1. amorphous Ga-Zn oxide (Ga:Zn = 1:2), O atom (bonded to 1 Ga and 2 Zn; 3.57 Å from the defect) at an O vacancy (charge +2; the missing O was bonded to 1 Ga and 2 Zn; nearest metals Ga at 1.9 Å, Zn at 2.6 Å, Zn at 3.0 Å, Ga at 3.0 Å and Zn at 3.6 Å): LAK on r2SCAN geometries (remark: such values missed their lab check; a learned potential made the glass) NQCC C_Q for ¹⁷O 2.89 MHz
2. amorphous multicomponent oxide with In, Ga and Zn cations in a mole ratio of 1:4:1, O atom (bonded to 1 In, 1 Ga and 2 Zn; 3.13 Å from the defect) at interstitial H (charge -1; as a hydroxyl; nearest metals Ga at 2.4 Å, Ga at 2.6 Å, Zn at 2.7 Å, Ga at 2.8 Å and In at 3.0 Å): LAK on r2SCAN geometries (remark: such values missed their lab check; a learned potential made the glass; it may ionize in a larger cell; metals trap two of the electrons, and in HSE06 such forms are almost never as stable as charge +1) NQCC C_Q for ¹⁷O 2.18 MHz
3. amorphous multicomponent oxide with In, Ga and Zn cations in a mole ratio of 10:1:1, O atom (bonded to 3 In and 1 Ga; 2.61 Å from the defect) at an O vacancy with one H 3.3 Å away (charge -1; as H on metal; the missing O was bonded to 2 Ga and 1 Zn; the metals nearest to the vacant site are Ga at 1.6 Å, In at 2.0 Å, Ga at 2.2 Å, Zn at 3.3 Å and In at 3.7 Å): HSE06 on r2SCAN geometries (remark: such values missed their lab check; a learned potential made the glass; it may ionize in a larger cell; metals trap two of the electrons, and in HSE06 such forms are almost never as stable as charge +1; includes a lasting rearrangement of the glass) NQCC C_Q for ¹⁷O -3.90 MHz
4. amorphous Ga-Zn oxide (Ga:Zn = 5:1), O atom (bonded to 3 Ga and 1 Zn; 3.02 Å from the defect) at interstitial H (charge -1; as H on metal; nearest metals Ga at 1.6 Å, Ga at 2.7 Å, Ga at 3.2 Å, Ga at 3.2 Å and Zn at 3.4 Å): LAK on r2SCAN geometries (remark: such values missed their lab check; a learned potential made the glass; usually not the lowest form at this charge; includes a lasting rearrangement of the glass) NQCC C_Q for ¹⁷O 3.34 MHz
5. amorphous In-Ga-Zn oxide (In:Ga:Zn = 2:3:1), O atom (bonded to 1 In and 3 Ga; 3.68 Å from the defect) at interstitial H (charge +1; as a hydroxyl; nearest metals Ga at 2.4 Å, Ga at 2.5 Å, Ga at 2.9 Å, Ga at 2.9 Å and In at 3.4 Å): LAK on r2SCAN geometries (remark: such values missed their lab check; a learned potential made the glass) NQCC C_Q for ¹⁷O 2.81 MHz
6. amorphous In-Zn oxide (In:Zn = 1:3), O atom (bonded to 1 In and 3 Zn; 3.97 Å from the defect) at interstitial H (charge -1; as a hydroxyl; nearest metals Zn at 2.5 Å, In at 2.5 Å, Zn at 2.6 Å, In at 2.7 Å and Zn at 2.7 Å): HSE06 on r2SCAN geometries (remark: such values missed their lab check; a learned potential made the glass; it may ionize in a larger cell; metals trap two of the electrons, and in HSE06 such forms are almost never as stable as charge +1) NQCC C_Q for ¹⁷O -2.65 MHz
7. amorphous InGaO_x (In/Ga = 1/2), O atom (bonded to 1 In and 2 Ga; 3.62 Å from the defect) at interstitial H (charge -1; as H on metal; nearest metals Ga at 1.8 Å, In at 2.0 Å, In at 2.1 Å, Ga at 3.0 Å and Ga at 3.6 Å): HSE06 on r2SCAN geometries (remark: such values missed their lab check; a learned potential made the glass; usually not the lowest form at this charge) NQCC C_Q for ¹⁷O 5.33 MHz
8. amorphous multicomponent oxide with In, Ga and Zn cations in a mole ratio of 3:2:1, O atom (bonded to 2 In and 2 Ga; 3.83 Å from the defect) at an O vacancy (charge +2; the missing O was bonded to 1 In and 2 Ga; nearest metals In at 2.2 Å, Ga at 2.4 Å, Ga at 3.2 Å, In at 3.7 Å and Ga at 3.8 Å): r²SCAN (remark: such values missed their lab check; a learned potential made the glass) NQCC C_Q for ¹⁷O 3.17 MHz, asymmetry parameter of the nuclear quadrupole interaction 0.20
9. InGaZnO4 in a low-density amorphous state at 4.75 g/cm³, O atom (bonded to 2 In and 2 Zn; 3.66 Å from the defect) at an O vacancy with one H 3.0 Å away (charge -1; as H on metal; the missing O was bonded to 2 In and 1 Zn; the metals nearest to the vacant site are In at 1.4 Å, In at 2.4 Å, Zn at 2.6 Å, Ga at 3.1 Å and In at 3.7 Å): LAK on r2SCAN geometries (remark: such values missed their lab check; a learned potential made the glass; metals trap two of the electrons, and in HSE06 such forms are almost never as stable as charge +1) NQCC C_Q for ¹⁷O 2.24 MHz
10. amorphous In-Ga-Zn oxide (In:Ga:Zn = 1:3:2), O atom (bonded to 2 Ga and 1 Zn; 3.64 Å from the defect) at interstitial H (charge -1; as a hydroxyl; nearest metals Ga at 2.4 Å, Ga at 2.7 Å, Ga at 2.7 Å, In at 2.7 Å and In at 2.8 Å): HSE06 on r2SCAN geometries (remark: such values missed their lab check; a learned potential made the glass; metals trap two of the electrons, and in HSE06 such forms are almost never as stable as charge +1) NQCC C_Q for ¹⁷O 4.56 MHz
11. amorphous multicomponent oxide with In, Ga and Zn cations in a mole ratio of 2:1:3, O atom (bonded to 4 Zn at 1.90 to 2.10 Å), defect-free quenched configuration #4: HSE06 on r2SCAN geometries (remark: such values missed their lab check; a learned potential made the glass) NQCC C_Q for ¹⁷O 4.31 MHz
12. amorphous InGaO_x (In/Ga = 1/5), O atom (bonded to 3 Ga; 3.32 Å from the defect) at interstitial H (charge +1; as a hydroxyl; nearest metals Ga at 2.4 Å, Ga at 2.5 Å, Ga at 2.6 Å, In at 2.8 Å and Ga at 2.8 Å): HSE06 on r2SCAN geometries (remark: such values missed their lab check; a learned potential made the glass) NQCC C_Q for ¹⁷O 6.02 MHz